First-principles data

| crystal | symmetry | case | theory | remark | result |
|---|---|---|---|---|---|
| NbS2 | - | sheet, on the lattice of NbSe2 | DFT (r2SCAN) | - | mean distance to the nearest neighbour 2.514 Å; height between the outermost atoms 3.023 Å; mean distance from the S site to its 3 nearest neighbours 2.514 Å |
| CaZn2P2 | P-3m1 | -3% uniaxial strain along [0001], other dimensions held | DFT (PBEsol) | - | mean distance to the nearest neighbour 2.493 Å; shortest distance from Zn to its first shell of neighbours 2.403 Å; longest distance from Zn to its first shell of neighbours 2.463 Å |
| trigonal TiMo3Al2C2 | P3m1 | +2% [0001] uniaxial strain, lateral dimensions fixed | DFT (PBEsol) | - | mean distance to the nearest neighbour 2.272 Å; shortest distance from Mo to its first shell of neighbours 2.104 Å; longest distance from Mo to its first shell of neighbours 2.109 Å |
| rhombohedral ordered Si0.5Ge0.3Sn0.2 | R3m | +1.5% (0001) biaxial strain, out-of-plane dimension fixed | DFT (PBE) | - | mean distance to the nearest neighbour 2.479 Å; shortest distance from Sn to its first shell of neighbours 2.604 Å; longest distance from Sn to its first shell of neighbours 2.639 Å |
| hcp iridium | P6_3/mmc | +3% (11-20) biaxial strain, out-of-plane dimension fixed | DFT (PBE) | - | mean distance to the nearest neighbour 2.748 Å; shortest distance from Ir to its first shell of neighbours 2.748 Å; longest distance from Ir to its first shell of neighbours 2.810 Å |
| rhombohedral Li2FeNi3O8 | R-3m | +3% [0001] uniaxial strain, lateral dimensions fixed | DFT (PBEsol) | doubtful | mean distance to the nearest neighbour 1.909 Å; shortest distance from Li to its first shell of neighbours 1.957 Å; longest distance from Li to its first shell of neighbours 1.979 Å |
| tetragonal HfZrTi2O8 | I-4 | +1.5% (001) biaxial strain, out-of-plane dimension fixed | DFT (PBE) | - | mean distance to the nearest neighbour 1.922 Å; shortest distance from Hf to its first shell of neighbours 2.168 Å; longest distance from Hf to its first shell of neighbours 2.281 Å |
| hexagonal Ba6GeN2Te | P-6m2 | +1% (0001) biaxial strain, out-of-plane dimension fixed | DFT (PBE) | - | mean distance to the nearest neighbour 2.935 Å; shortest distance from N to its first shell of neighbours 2.698 Å; longest distance from N to its first shell of neighbours 2.720 Å |
| HfMo3N4 | P-3m1 | -4.5% biaxial strain in the (0001) plane, other dimensions held | DFT (r2SCAN) | - | mean distance to the nearest neighbour 2.132 Å; shortest distance from Mo to its first shell of neighbours 2.121 Å; longest distance from Mo to its first shell of neighbours 2.140 Å |
| B2 TiRu | - | +3.6% (111) biaxial strain, out-of-plane dimension fixed | DFT (PBE) | - | mean distance to the nearest neighbour 2.668 Å; shortest distance from Ru to its first shell of neighbours 2.668 Å; longest distance from Ru to its first shell of neighbours 2.754 Å |
| Ir2Pd2GeSi | P3m1 | on the lattice of Ir2Ni2GeSi | DFT (PBE) | - | mean distance to the nearest neighbour 2.446 Å; mean distance from the Pd site to its first shell of neighbours 2.680 Å |
| trigonal strontium cerium oxide (SrCeO3) | P3m1 | -3% (0001) biaxial strain, out-of-plane dimension fixed | DFT (PBE) | - | mean distance to the nearest neighbour 2.279 Å; shortest distance from Ce to its first shell of neighbours 2.154 Å; longest distance from Ce to its first shell of neighbours 2.509 Å |